β-phase Ga2O3 (010) facet with a hydroxyl layer of 5.8 terminally bound and 5.8 bridge-bonded OH per nm², Ga atom (in GaHO; bonded to O, and to 4 O of the surface) of the adsorbed product of the step (O)2GaEt* + H2O → (O)2Ga(OH)* + C2H6 (earlier: GaEt3 binds at O-H and loses Et as C2H6, then the grafted group loses Et as C2H6 to another O-H), coverage 0.73 × 10¹⁴ cm⁻²
functional: r²SCAN+rVV10
remark: the product may have lower forms
internuclear distance of the gallium-oxygen bond: 1.80 Å
shortest adsorbate–surface Ga–O distance: 1.94 Å
longest Ga–O bond length to the surface: 1.97 Å
height h above the top non-H atom of the adsorbate-free slab: -0.4 Å

GaN(0001) with 0.75 ML OH and 0.25 ML H2O together capping every top Ga atom, surface Ga atom (bonded to O and 3 N; 1.8 Å below the surface's top heavy atom; one of 12 alike)
functional: r²SCAN+rVV10
remark: the slab has an unscreened polarization field; the surface is metastable, as it has a lower form
internuclear distance of the gallium-oxygen bond: 1.85 Å
shortest Ga–N bond length: 1.94 Å
longest Ga–N bond length: 1.95 Å

low-cristobalite SiO2 (101) facet terminated by single silanols at 4.9/nm², Ga atom (bonded to O of the surface) of reacted GaMe (split into GaHO (with OH from the slab, with no bond to the surface) and CH3 (on Si)), coverage 0.61 × 10¹⁴ cm⁻²
functional: r²SCAN+rVV10
remark: other products may be lower
adsorbate–substrate bond distance d(Ga–O): 1.87 Å
height h above the top non-H atom of the adsorbate-free slab: 2.2 Å